Calculated properties

GFN1-xTB (tight binding) predicts that intermetallic HfIr8 in I4/mmm has a volume of 17 Å^3/atom.
r²SCAN gives intermetallic Ba2SnIn in Cm a smallest first-neighbour distance of indium of 2.949 Å and a largest In–ligand distance in the first coordination shell of 2.949 Å.
rev-vdW-DF2 gives AuCl3 (gold chloride) in P2_1/c (+1% biaxial strain in the (001) plane) an elastic strain energy of 0.058 meV atom⁻¹ and an average in-plane stress (tensile positive) of 0.121 GPa.
PBEsol gives Na2Fe2OSe2 in I4/mmm (spins 90° spiral) a computed bandgap of 0.0 eV.
MS1 gives Sr2TaNbN2O4 in P4bm (remark: doubtful: it includes the strain energy of another functional's geometry) an energy relative to the ordered I4 structure of 0.103 meV atom⁻¹.
r²SCAN predicts that ScYSe3 (scandium yttrium selenide) in P2_1/m (on the lattice of ScBiSe3) has a B_0 of 33 GPa.
PBEsol gives intermetallic Pd8Ag3 in C2/m a N(E) within ~0.4 eV of E_F of 1.254 states/eV per atom.
MACE-MPA-0 (machine-learned potential) predicts that Ta2Co3Si in P63/mmc has a VRH shear modulus G of 118.2 GPa, an E_Hill of 307.2 GPa, a c11 of 465.9 GPa, a c12 of 176.6 GPa, a c13 of 149.6 GPa and a c33 of 418.4 GPa.